{"formula": "L12 trinickel silicide", "case": "uniaxial strain ε = -0.8% along [110]", "xc": "PBEsol", "mean carrier speed at the Fermi energy [10⁵ m/s]": 1.687, "Drude ħω_p (rms average over x, y and z) [eV]": 1.832, "ρ0λ averaged over transport directions [10⁻¹⁶ Ω m²]": 24.65, "elastic strain energy [meV atom⁻¹]": 0.684, "uniaxial stress σ (positive in tension) [GPa]": -2.709}
{"formula": "ZrAl2", "sg": "P6/mmm", "xc": "SCAN", "mean carrier speed at the Fermi energy [10⁵ m/s]": 6.660}
{"formula": "L12 Ni₃Ge", "sg": "Pm3̄m", "case": "uniaxial strain ε = +2.4% along [111]", "xc": "LDA", "mean carrier speed at the Fermi energy [10⁵ m/s]": 1.632}
{"formula": "L11 PtCu", "case": "+3% (0001) biaxial strain", "xc": "r2SCAN", "mean carrier speed at the Fermi energy [10⁵ m/s]": 6.731, "Drude ħω_p (rms average over x, y and z) [eV]": 6.667, "intraband plasma frequency ωp (E ∥ ab) [eV]": 7.482, "Drude ħω_p (c-axis component) [eV]": 4.624, "ρ0λ averaged over transport directions [10⁻¹⁶ Ω m²]": 8.742, "ab-plane ρ × λ [10⁻¹⁶ Ω m²]": 6.893}
{"formula": "NiAs-type nickel selenide", "xc": "r2SCAN", "remark": "doubtful", "mean carrier speed at the Fermi energy [10⁵ m/s]": 4.261}
{"formula": "breithauptite (nickel antimonide)", "case": "under 10 GPa pressure", "xc": "WC", "remark": "doubtful", "mean carrier speed at the Fermi energy [10⁵ m/s]": 6.596}
{"formula": "VNb", "sg": "Pm3̄m", "case": "in the VMn lattice", "xc": "PBE", "remark": "doubtful", "mean carrier speed at the Fermi energy [10⁵ m/s]": 5.293}
{"formula": "L10 NiCu", "sg": "P4/mmm", "xc": "PBE", "mean carrier speed at the Fermi energy [10⁵ m/s]": 2.939}
{"formula": "HfTaN₂", "sg": "P6̄m2", "xc": "LDA", "remark": "doubtful", "mean carrier speed at the Fermi energy [10⁵ m/s]": 5.029}
{"formula": "CsCl-type ZrRu", "xc": "PBE", "remark": "doubtful", "mean carrier speed at the Fermi energy [10⁵ m/s]": 5.991}
{"formula": "HfZrN2", "sg": "P-6m2", "xc": "r2SCAN", "remark": "doubtful", "mean carrier speed at the Fermi energy [10⁵ m/s]": 4.709}
{"formula": "B2 WMo", "xc": "PW91", "remark": "doubtful", "mean carrier speed at the Fermi energy [10⁵ m/s]": 6.003}
{"formula": "anti-CdI2-type tantalum hemicarbide", "case": "+3% [0001] uniaxial strain, lateral dimensions fixed", "xc": "PBEsol", "remark": "doubtful", "mean carrier speed at the Fermi energy [10⁵ m/s]": 3.818, "Drude ħω_p (rms average over x, y and z) [eV]": 3.349, "intraband plasma frequency ωp (E ∥ ab) [eV]": 3.232, "Drude ħω_p (c-axis component) [eV]": 3.570}
{"formula": "NaTl-type LiGa", "case": "-2% (001) biaxial strain", "xc": "PBE", "mean carrier speed at the Fermi energy [10⁵ m/s]": 6.310, "elastic strain energy [meV atom⁻¹]": 1.872, "avg. in-plane stress (+ = tension) [GPa]": -1.194}
{"formula": "AuLi", "sg": "P6₃/mmc", "xc": "PBEsol", "remark": "doubtful", "mean carrier speed at the Fermi energy [10⁵ m/s]": 7.838}
{"formula": "D022 vanadium trialuminide", "xc": "PBEsol", "mean carrier speed at the Fermi energy [10⁵ m/s]": 2.203}